DFT results

Task: estimate the r²SCAN result for monoclinic CsVO(SO4)2 (#14).
Answer: average Bader volume of Cs 37.3 Å³, average Bader volume of V 6.6 Å³, average Bader volume of S 3.6 Å³ and average Bader volume of O 16.3 Å³

Task: estimate the r²SCAN result for monoclinic Mg8In2Sn (#12).
Answer: ⟨q_Bader⟩(Mg) 1.05 e, ⟨q_Bader⟩(In) -2.53 e and ⟨q_Bader⟩(Sn) -3.29 e

Q: What does r²SCAN give for tetragonal NbVPt6 (#123)?
A: The electronic density of states at the Fermi level N(E_F) is 0.46 per eV per atom.

Task: estimate the r²SCAN result for trigonal Ba3Pt4Zn2In2 (#164).
Answer: interband contribution to ε_2 at 3 eV 9.9 and interband contribution to ε_2 at 5 eV 4.0